Calculated properties

According to r2SCAN, Ga2In3N2Sb3 (#5) has a volume of 23 Å³ per atom.
At the optB88-vdW level, PtCuPTe2 (Cmc21) shows a formation energy of -0.1 eV per atom.
At the HISS level, ordered MnPt5As0.5P0.5 (#139) (magnetic moments reversed on every other (101) plane) shows a density of states within about 0.4 eV of the Fermi level of 0.297 states/eV per atom, a largest spin moment on one atom of 4.569 μB and an energy relative to the ferromagnetic start of 42.40 meV per Mn atom.
According to r2SCAN, InZn2Ba2 (#15) has a bulk modulus of 29 GPa.